Formula; Symmetry; Method; Result
C2H18N8O8P2; P-1, No. 2; HSE06 hybrid DFT; "computed least direct gap 6.88 eV; computed band gap with spin-orbit coupling 6.73 eV"
K2PbNiN6O12; Fm-3, No. 202; r2SCAN+U; "electrons per atom (filled shells, K 3p) 6.0; band centre from the valence band top (filled shells, K 3p) -13.24 eV; electrons per atom (filled shells, Pb 6s) 2.0; band centre from the valence band top (filled shells, Pb 6s) -5.99 eV; electrons per atom (filled shells, Pb 6p) 1.1; band centre from the valence band top (filled shells, Pb 6p) -3.42 eV"